Computed values

[DFT-HSE06] orthorhombic Pt₅PdGe₂Si(010) slab [Amm2, no. 38], 11.4 Å thick film: vacuum work function = 4.92 eV
[DFT-PBEsol] hexagonal WAl₅ [P6₃22, no. 182], Ti incorporated on the Al sublattice (site 1 of 3), sublattice concentration 1/40: density of states within about 0.4 eV of the Fermi energy = 0.233 states/eV per atom
[HSEsol] orthorhombic MnNi₅(010) slab [Cmmm, no. 65], 20.9 Å thick film: density of states within about 0.2 eV of the Fermi energy = 0.264 states/eV per atom, spin polarization near the Fermi level = -14.99 %, maximum local spin moment = 3.828 μ_B
[DFT (LDA)] tetragonal Sc₂ZrAlC [P4/mmm, no. 123]: density of states within about 0.4 eV of the Fermi energy = 0.413 states/eV per atom
[DFT (LDA)] tetragonal AgCu₂SbSe₄ [I-42m, no. 121]: density of states within about 0.4 eV of the Fermi energy = 0.310 states/eV per atom
[MGGAC] monoclinic GaAl₅As₃Sb₃ [Pm, no. 6], neutral As vacancy (site 2 of 3), simulation box of 24 atoms: maximum local spin moment = 0.089 μ_B
[DFT-PBEsol] In2Ga2PAs3 [Fmm2], neutral In interstitial, 32-atom cell, from the pure elements: defect formation energy = 3.09 eV
[PET-OMat-S (machine-learned potential)] monoclinic Ta₈Nb₃ [C2/m, no. 12]: bulk modulus K = 181 GPa
[DFT-r2SCAN] tetragonal Y₂AgCu₄Ga₃ [P-4m2, no. 115], neutral Ga-on-Y antisite defect, simulation box of 30 atoms: average nearest-neighbor outward relaxation at the defect site = 0.013 Å, maximum host-atom displacement = 0.192 Å
[DFT-r2SCAN] monoclinic Pb₃Sn₂S₃Se₂ [Cm, no. 8] (remark: doubtful: the cell's symmetry or starting geometry may have kept it from a lower structure): calculated HOMO-LUMO gap = 0.197 eV
[HSEsol] orthorhombic Ti₃Co [Cmcm, no. 63], neutral Ti vacancy (14-fold site), simulation box of 24 atoms: density of states within about 0.4 eV of the Fermi energy = 0.811 states/eV per atom
[DFT-PBEsol] tetragonal V₃P [I-4, no. 82]: bulk modulus K = 220 GPa